crystal; case; theory; isotropic HFCC for ¹³C [MHz]; dipolar part of the ¹³C hyperfine interaction, (A∥ − A_iso)/2 [MHz]; Voronoi spin population of the atom [electrons]
4H-carborundum; B_C–B_Si complex, 4H polytype, charge -1, spin 1/2, on the hexagonal site of Si and the quasi-cubic site of C, about Cs symmetry, nucleus: C with 1 B at 1.70 Å and 3 Si at 1.90 to 1.91 Å, 2.92 Å from the atom with the most spin, mean of 2 alike; PBEsol on HSE06 geometries; 9.91; 5.77; 0.055